Calculated properties

An ordered monolayer of the phosphonic acid C8H19O3P (R-PO(OH)2 → RPO3H* + ½ H2, R = octyl) on clean TiC(100) (molecules packed at 3.57 per nm², 1 to a cell) was studied in r²SCAN+rVV10 on rev-vdW-DF2 geometries (remark: not checked against measurements), where its reaction energy per molecule (from the uncoated surface and the gas, negative if favourable) equals -2.52 eV and its work function of the uncoated surface equals 4.56 eV.
Within RPBE, SnO2 in P42/mnm (rutile-type structure, in shear on (110) along [001], other stresses relaxed) is found to have a true shear stress (at 1.4% shear strain) of 1.13 GPa, a true shear stress (at 3.5% shear strain) of 2.81 GPa, a true shear stress (at 7% shear strain) of 5.56 GPa, a true shear stress (at 10.5% shear strain) of 8.19 GPa, a true shear stress (at 14% shear strain) of 10.6 GPa and a true shear stress (at 17.5% shear strain) of 12.7 GPa.
A surface O atom (bonded to 2 Ga, and to Si of the adsorbate; 0.2 Å below the adsorbate-free surface's top heavy atom; one of 2 alike) beside reacted SiH3(NiPr2) (split into C6H16NSi (on Ga and O) and H (on Ga)) on bare β-Ga2O3(010) (coverage 0.73 per nm²) was studied in r²SCAN+rVV10 (remark: the surface is metastable, as it has a lower form; other products may be lower), where its shortest bond length O-Ga equals 1.91 Å, its longest bond length O-Ga equals 1.92 Å and its bond length O-Si (to the adsorbate) equals 1.67 Å.
Within RPBE on rescaled rev-vdW-DF2 geometries, N absorbed interstitially beneath the Al-terminated (110) surface of γ-phase TiAl (indices of the four-atom cell, 1.5 N atoms/nm², most stable site 2.15 to 5 Å deep) (remark: the same calculation in rev-vdW-DF2 missed its lab check on pure metals) is found to have an absorption energy (N taken from gaseous NH3 minus 3/2 H2, negative if exothermic) of -0.67 eV and an energy relative to N on the surface of 0.06 eV.
One impact of a neutral 15 eV Ar atom on bare MgO(100) surface (normal impact, line of incidence missing the top O by 1.09 Å and the top Mg by 1.11 Å, substrate at 0 K, z measured downward from the highest host atom, z < 0 above) was studied in r²SCAN molecular dynamics (remark: one trajectory, not a mean), where its distance from the projectile to its nearest atom (at 1.3 fs) equals 4.04 Å, its distance from the projectile to its nearest atom (at 8.9 fs) equals 3.42 Å, its distance from the projectile to its nearest atom (at 16.6 fs) equals 2.81 Å, its distance from the projectile to its nearest atom (at 24.3 fs) equals 2.26 Å, its distance from the projectile to its nearest atom (at 33.2 fs) equals 1.81 Å and its distance from the projectile to its nearest atom (at 35.5 fs) equals 1.78 Å.
SiH2(NHtBu)2 adsorbed on bare bixbyite Y2O3(111) (non-dissociative adsorption, θ = 0.52 nm⁻²) was studied in r²SCAN+rVV10, where its deformation energy of the surface equals 0.85 eV, its deformation energy of the adsorbate equals 4.17 eV, its interaction energy of the deformed adsorbate and surface equals -7.33 eV and its nonlocal dispersion term of the adsorption energy equals -0.75 eV.
Within HSE06, a Si vacancy near the Si2N2O/Si(001) interface (0.9 Å into the Si from interface 2, at a site bonded to 1 N + 1 O + 2 Si) (remark: one site in one model; one charge is only metastable; its rebonding leaves an atom further out short of a bond; this method missed its lab check) is found to have a transition level above valence band of Si (+2/+1) of -0.11 eV, a transition level below conduction band of Si (+2/+1) of 1.23 eV, a transition level above valence band of amorphous Si2N2O (+2/+1) of 1.67 eV and a transition level below conduction band of amorphous Si2N2O (+2/+1) of 3.33 eV.
Within harmonic transition-state theory on r²SCAN+rVV10//rev-vdW-DF2, the reaction CH3CH2OH* → CH3CHOH* + H* on Rh(111) precovered with 3.0 PF3 per nm² (1.01 nm² cell) (remark: the same calculation in rev-vdW-DF2 missed its lab check on clean surfaces' barriers; any barrier to entering the layer is left out; the slab's lower magnetic state isn't used) is found to have a log10 of the reaction probability per collision from the gas (300 °C, if the layer doesn't block it) of -0.1.
Substitutional barium on the hafnium site complexed with substitutional titanium on the hafnium site in baddeleyite-type hafnium oxide (charge -1, spin 1/2, about C1 symmetry, nucleus: Ba with 8 O at 2.37 to 3.14 Å, part of the defect, 4.39 Å from the atom with the most spin) was studied in HSE06 (remark: this charge is never the stable one; the isotropic part lacks core polarization), where its isotropic ¹³⁷Ba hyperfine coupling a equals 49.1 MHz and its axial ¹³⁷Ba hyperfine coupling b (A∥ = a + 2b) equals 14.6 MHz.
interstitial O near the interface of amorphous Al2O3 on amorphous In3GaZn2O8 (5.0 Å into the amorphous Al2O3 from interface 2, bonded to 2 Al + 1 O at charge 0, bonded to 3 Al at charge -2) was studied in TASK (remark: one site in one model; a metastable level in HSE06; its depth differs with its charge; the same calculation in HSE06 missed its lab check), where its transition level above valence band of amorphous In3GaZn2O8 (0/-1) equals 0.84 eV and its transition level above valence band of amorphous In3GaZn2O8 (-1/-2) equals 0.20 eV.
the SiBrI3(a) → SiI3(a) + Br(a) step on the C49-TiSi2(021) slab terminated by Si (bulk cell with a < c < b) was studied in r²SCAN+rVV10//rev-vdW-DF2 (remark: the same calculation in rev-vdW-DF2 missed its lab check; a lower path, on which other bonds change too, may exist; further bonds break past the saddle), where its activation barrier from the adsorbed reactant equals 0.55 eV and its energy of the transition state relative to the gas-phase reactant equals -0.04 eV.
Within r2SCAN, an In atom (bonded to 5 O; to 6 O without the defect; 3.36 Å from the defect) at an O vacancy holding two H (charge 0; as two H on metals; the missing O was bonded to 2 In and 2 Ga; nearest metals Ga at 1.8 Å, In at 2.3 Å, Ga at 2.5 Å, In at 2.6 Å and Ga at 3.5 Å) in amorphous In-Ga oxide (In:Ga = 3:1) (remark: not checked against measurements; a learned potential made the glass; with the core hole its sign may differ) is found to have an initial-state In 1s binding-energy shift (relative to its element's mean in the defect-free film) of 0.40 eV and an initial-state In 1s binding-energy shift (relative to the same atom without the defect) of 0.25 eV.
thermal ScI3–SiH3Cl ALD of ScSi onto a ScSi(010) slab terminated by both Sc and Si (axes c < a < b) (doses: 10 Pa for 2 s then 100 Pa for 10 s, with 5 s purges) was studied in a mean-field microkinetic model on rev-vdW-DF2 (worse than guessing on published processes) (remark: this model missed its lab check; the model has no silicide that is richer in Si; some by-products' volatility is assumed; whether it grows is reversed if a metal atom can join or leave the film with one halogen; no growth of ScSi; that may be false, as this functional puts deposition too far uphill; growth may be false, as a reactant would probably just condense), where its net Sc growth per cycle (100 °C) equals 0.00 atoms/nm², its net Sc growth per cycle (200 °C) equals 0.00 atoms/nm² and its net Sc growth per cycle (300 °C) equals 0.00 atoms/nm².
gaseous Cu(acac)(thf) (name: (acetylacetonato)(tetrahydrofuran)copper) was studied in ωB97M-V//ωB97X-D3(BJ) (remark: not checked against measurements; the ion is at best metastable), where its anion vertical detachment energy (the anion is in loosely held pieces) equals 0.93 eV.
Within r²SCAN+rVV10, the ligand transfer F* + Al(CH3)3 → CH3* + AlF(CH3)2, which hands CH3 to a top Hf atom (originally bonded to 6 F; already with 1 CH3 in place of as many F) on HfF4(100) facet (1.52 nm² supercell) (remark: the product has a lower form) is found to have a length of the new C-Hf bond in the product of 2.22 Å.
An ordered monolayer of the sulfonic acid C4H10O3S (R-SO3H → RSO3* + H*, R = butyl, H* on a surface anion) on bare tetragonal SrTiO3(001), SrO-ended (4.95 molecules per nm², 3 per cell) was studied in optB88-vdW on rev-vdW-DF2 geometries (remark: not checked against measurements), where its reaction energy per molecule (from the uncoated surface and the gas, negative if favourable) equals -3.02 eV.
Within DD-PBE0 on HSE06 geometries, Be on Al's site next to Zr on Al's site in wurtzite AlN in P63mc (charge +1, spin 1/2, about C1 symmetry, nucleus: Zr with 5 N at 2.02 to 2.90 Å, part of the defect, 3.79 Å from the atom with the most spin) (remark: the sign means little, as η is near 1) is found to have a quadrupole coupling eQVzz/h of ⁹¹Zr of 17.0 MHz.
Within PBEsol ΔSCF on r²SCAN+rVV10 geometries, a surface Si atom (bonded to N and 2 Si, and to O of the adsorbate; 1.5 Å below the adsorbate-free surface's top heavy atom) beside reacted hexafluoroacetylacetone (enol) (inserted into a surface Si-Si bond) on Si(100)-(2×1), with one NH2 and one H on each dimer, and every NH2 on the same side of the row (coverage 0.85 per nm²) (remark: its lab check passed, but had no case like this; other products may be lower) is found to have a core-level Si 2p3/2 binding energy (from the vacuum level of the adsorbate-free surface, calibrated to one measured line) of 104.86 eV and a core-level Si 2p3/2 binding-energy shift (relative to the substrate's own line) of 1.47 eV.
An O atom (bonded to 1 H at 0.99 Å and 3 Hf at 2.23 to 2.52 Å; bonded to the added H; 6.7 Å into the amorphous HfO2 from the interface) at interstitial H (charge +1; 6.7 Å into the amorphous HfO2 from the interface) in a stack of a-HfO2 on monolayer WSe2 was studied in r²SCAN ΔSCF on HSE06+D3(BJ) geometries (remark: atoms' shifts narrowly missed their lab check; one small model of the interface; includes a wider rearrangement of the stack), where its core-level O 1s binding-energy shift (relative to the mean line inside the amorphous HfO2 without the defect) equals 1.54 eV.
Within r²SCAN+rVV10 on r²SCAN geometries, one impact of a neutral 35 eV Ar atom on F-bearing amorphous Al2O3, rearranged (normal incidence at 0 K, aimed 0.1 Å off the highest Al, the path missing an F 1.3 Å above the top by 0.84 Å and a top-level Al by 0.10 Å) (remark: not checked against measurements; one trajectory, not a mean; a learned potential made the glass) is found to have a lasting energy change (of the relaxed slab and whatever left it, at rest, over the untouched slab and the free projectile) of 1.36 eV.
Sc on Si's site next to interstitial C in 4H-SiC in P63mc (4H polytype, charge -2, spin 1/2, on the quasi-cubic site of Si, about Cs symmetry, nucleus: Si with 5 C at 1.86 to 1.94 Å, 1.86 Å from the atom with the most spin) was studied in HSE06, where its net spin on the atom (in its Voronoi cell) equals 0.014 electrons, its net s spin on the atom (in its PAW sphere) equals -0.004 electrons, its net p spin on the atom (in its PAW sphere) equals -0.005 electrons and its net d spin on the atom (in its PAW sphere) equals 0.020 electrons.
Within one-shot HSE06 on r²SCAN+rVV10 orbitals and geometries, a free-standing (111) slab of monoclinic (P21/c) ZrO2 with 6 cation layers (bare, La_Zr and H_i co-doping, 1 and 1 per 49 Å² cell, dopants in the first cation layer at the surface) (remark: not checked against measurements; the k-mesh can miss a band edge) is found to have an ionisation energy (face near the dopants) of 6.89 eV, an ionisation energy (far face) of 7.86 eV, an electron affinity (face near the dopants) of 1.49 eV, an electron affinity (far face) of 2.47 eV and a calculated band gap (counting any surface states) of 5.39 eV.
Within PBEsol on HSE06 geometries, substitutional cadmium on the gallium site complexed with substitutional sulfur on the nitrogen site in gallium nitride (GaN) (charge +1, spin 1/2, about C1 symmetry, nucleus: Ga with 4 N at 1.93 to 1.95 Å, 1.95 Å from the atom with the most spin, the higher in isotropic coupling's size of 2 such) (remark: the isotropic part lacks core polarization) is found to have an isotropic ⁶⁹Ga hyperfine coupling a of -37.4 MHz and an axial ⁶⁹Ga hyperfine coupling b (A∥ = a + 2b) of 1.83 MHz.
Within detailed balance with unit sticking on optB88-vdW//rev-vdW-DF2, Al(CH3CH(CH2)CH3)2(dmap) adsorbed on Al-terminated NiAl(100) (dmap: 1-dimethylamino-2-propoxide) (remark: the same calculation in rev-vdW-DF2 missed its lab check on binding energies) is found to have a log10 of the desorption rate constant in s⁻¹ (200 °C) of -10.0, a log10 of the desorption rate constant in s⁻¹ (300 °C) of -4.8 and a log10 of the desorption rate constant in s⁻¹ (400 °C) of -1.2.